HSE06+D3(BJ)//r2SCAN+rVV10 predicts that Ni_4 on bare Si(100)-p(2×2) featuring buckled surface dimers, no passivation (without surface reaction) (remark: the same calculation in r2SCAN+rVV10 missed its lab check; an atom lies within the surface; may include a change of the surface itself; the lowest form lies wholly beneath the top layer; rests on an intact structure that is metastable against reacting with the surface; the flat form may be barely stable, or a saddle; the flat form isn't level) has an energy of the heaped or upright form less the flat-lying form of 1.65 eV. r2SCAN+rVV10 predicts that a wurtzite-phase AlN(0001) film with top and bottom TaC(110) electrodes shorted together (8 cation monolayers, rocksalt TaC epitaxially strained to the film, atomically sharp interfaces, monodomain, layers counted along P) (remark: not checked against measurements; an electrode reconstructed) has a density of states at the Fermi level in cation plane 7 of 0.0042 per eV per cation and a density of states at the Fermi level in cation plane 8 of 0.016 per eV per cation. hybrid DFT (HSE06) gives a defect pair of a Mg dopant on a Hf site and a S dopant on an O site in monoclinic HfO2 (charge +1, spin 1/2, on the O site with 3 Hf at a mean 2.08 Å, about C1 symmetry, nucleus: Hf with 7 O at 2.02 to 2.25 Å and 1 S at 3.15 Å, 3.15 Å from the atom with the most spin) (remark: this charge is never the stable one; the isotropic part lacks core polarization) an isotropic ¹⁷⁷Hf hyperfine coupling a of 12.4 MHz and an axial ¹⁷⁷Hf hyperfine coupling b (A∥ = a + 2b) of 1.30 MHz. r2SCAN+rVV10 on rev-vdW-DF2 geometries predicts that an ordered monolayer of the carboxylic acid C13H26O2 (R-COOH → RCOO* + H*, R = dodecyl, H* on a surface anion) on bare GeO2(110) in the rutile structure (Γ = 3.74 molecules nm⁻², 2/cell) (remark: not checked against measurements; sensitive to the slab's thickness) has a reaction energy per molecule (from the uncoated surface and the gas, negative if favourable) of -3.17 eV. RPBE//r2SCAN+rVV10 predicts that the reaction H(g) → H(surface) on (100) face of cubic TaN carrying 15.6 adsorbed hydrogen atoms per nm², with no adsorbates beforehand (0.77 nm² supercell) (remark: not checked against measurements; a rebuilt layer, which a real surface needn't reach; r2SCAN+rVV10's magnetism here may be an artefact; the slab may be too thin; the starting surface has a lower form) has a mean reaction energy (from zero up to this coverage) of -2.59 eV. CCSD(T)//ωB97X-D3(BJ) gives the gas-phase DEA pathway of SnF4(OH2) with SnF4⁻ as the ionic fragment and H2O as the neutral fragment (remark: not checked against measurements) a thermochemical threshold energy at 0 K of -1.64 eV. ωB97M-V/SMD//B3LYP-D4 predicts that TS4 for the aqueous cleavage of the Ge-O bond in the Ge(OH)3-OGe(OH)3 cluster model of GeO2 by H3PO4 (1 further explicit water, etchant at 1 mol/L, associative path; at this point: Ge-O breaks) has a Ge-O Wiberg bond order (bond to the leaving group) of 0.13, an intrinsic atomic orbital charge on the central Ge of 1.78 e and an intrinsic atomic orbital charge on the leaving O of -0.82 e. RPBE on r2SCAN+rVV10 geometries gives a shorted Hf0.5Zr0.5O2-based FeCAP (Pca21 phase, (111) orientation) with Rh(111) electrodes (6 cation planes thick, ordered alloy, fcc Rh strained to fit the film, abrupt single-domain model, polarization counted from cubic fluorite, with 1/2 N added for each outermost cation at its top interface, polarized away from the top interface) (remark: not checked against measurements; includes any change in the interface's reconstruction) an energy change from the stoichiometric interface (relative to N2 at 0 K, uncorrected) of 0.47 eV per N added. hybrid DFT (HSE06) predicts that a defect pair of a S dopant on a C site and a Si vacancy defect in 4H-SiC (space group P63mc) (4H polytype, charge 0, spin 1, on the hexagonal site of C and the hexagonal site of Si, about Cs symmetry, nucleus: Si with 4 C at 1.82 to 1.92 Å, 3.69 Å from the atom with the most spin, mean of 2 alike) has a net spin on the atom (in its Voronoi cell) of 0.007 electrons, a net s spin on the atom (in its PAW sphere) of -0.003 electrons, a net p spin on the atom (in its PAW sphere) of -0.004 electrons and a net d spin on the atom (in its PAW sphere) of 0.009 electrons. r2SCAN on HSE06 geometries predicts that a defect pair of a Ca dopant on a Ga site and a Hf dopant on a Ga site in beta-Ga2O3 (charge +1, spin 1/2, on the Ga site with 6 O at a mean 2.00 Å and the Ga site with 6 O at a mean 2.00 Å, about C1 symmetry, nucleus: Ca with 6 O at 2.15 to 2.31 Å, part of the defect, 2.29 Å from the atom with the most spin) (remark: the isotropic part lacks core polarization) has an isotropic ⁴³Ca hyperfine coupling a of 2.76 MHz and an axial ⁴³Ca hyperfine coupling b (A∥ = a + 2b) of -0.29 MHz. HISS predicts that N on O's site in HfZrO4 (space group Pc) (on the O site with 2 Hf + 2 Zr neighbours at a mean 2.19 Å, net spin 1 μB at charge 0 and 0 μB at charge -1, in a metastable form at charge 0) (remark: one charge is never the lowest (negative U); the host also self-traps holes; such values missed their lab check) has an emission width at 0 K (hole capture at charge -1) of 0.53 eV. DFT (PBEsol) gives an isolated Ru adatom on graphene under 1.5% biaxial tensile strain (remark: the same calculation in r2SCAN+rVV10 missed its lab check on metal adatoms) an adsorption energy from the free atom (negative if bound) of -2.532 eV.